When HfGeO4 (hafnium germanate) [P21/c] is calculated with r²SCAN, the modulus of rigidity is 58 GPa and the Young's modulus is 155 GPa.

When the (100) surface of WN2 (tungsten dinitride) [Fd-3m] is calculated with r2SCAN+rVV10, the specific surface energy is 1.1 J/m^2.

We ran r²SCAN on Sm3Os4Ge13 [Pm-3n] (remark: 4f moments left out) and found that its total magnetic moment per atom is 0.0 μB per atom.

When As6Ca5Sn2 [Pbam] is calculated with r2SCAN+rVV10, the modulus of rigidity is 28 GPa and the Young's modulus is 71 GPa.